Simulation summary

| compound | case | functional | remark | result |
|---|---|---|---|---|
| Al2O3 on As-terminated GaAs(001) | model's only Al atom bonded to two As and two O in the amorphous Al2O3 in a stack | PBEsol on HSE06 geometries | atoms' shifts narrowly missed their lab check; one small model of the interface; the frozen core made Al's shifts 12% off in test molecules | initial-state Al 2p core-level shift relative to the mean line inside amorphous Al2O3 -0.69 eV |
| amorphous Al2O3 between W(110) electrodes | model's only Al atom bonded to three O and one W in the amorphous Al2O3 in a stack | PBEsol on r²SCAN geometries | atoms' shifts narrowly missed their lab check; one small model of the interface; the stack has a lower, rebuilt form; the shift's zero is unsure by a few tenths of an eV; the frozen core made Al's shifts 12% off in test molecules | initial-state Al 2p binding-energy shift (relative to the mean line 3 to 5.5 Å from the metal in the amorphous Al2O3) -0.47 eV |
| Ti3AlC(001)–amorphous HfO2–Ti3AlC(001) junction | model's only Al atom bonded to seven Ti and two Hf in the electrode in a stack | PBEsol on r²SCAN geometries | atoms' shifts narrowly missed their lab check; one small model of the interface; the stack's own moments are left out; the frozen core made Al's shifts 12% off in test molecules | Al 2p XPS chemical shift in the initial-state picture, measured from the mean line position inside the electrode -0.42 eV |